Computed values

formula  system  theory  remark  result
amorphous TiO₂ with 4.1×10¹⁴ OH/cm²  reaction [C4H9O3P]H* + MoCl5 → [C4H9O3P]MoCl4* + HCl at a full inhibitor layer of butylphosphonic acid (bound by BuPO3H2 + OH* → PC4H10O3* + H2O; 3.4 per nm²), less one molecule per cell,, 1.46 nm² supercell, gas pressure 10 Pa  transition-state theory on optB88-vdW//r2SCAN+rVV10  not checked against measurements; from a constrained structure, not a true saddle; one patch of a glass that a learned potential made; the products lie above the transition state; the reference layer relaxed to a lower form; with estimated vibrations  Arrhenius activation energy referenced to the adsorbed state at 400 °C 0.57 eV; decadic logarithm of the rate coefficient in s⁻¹ for reaction out of the adsorbed state at 400 °C 8.9; decadic logarithm of the reaction probability per incident molecule at 400 °C -0.7
amorphous Al2O3 with 7.2 OH per nm²  reaction OH* + BuCCH → C6H9* + H2O (BuCCH = 1-hexyne), 1.11 nm² cell, gas at 10 Pa  transition-state theory on rev-vdW-DF2//r2SCAN+rVV10  this method missed its lab check on sticking probabilities; includes a surface proton's move; one patch of a glass that a learned potential made; the slab has a lower form  Arrhenius activation energy referenced to the adsorbed state at 250 °C 1.14 eV; decadic logarithm of the rate coefficient in s⁻¹ for reaction out of the adsorbed state at 250 °C 0.1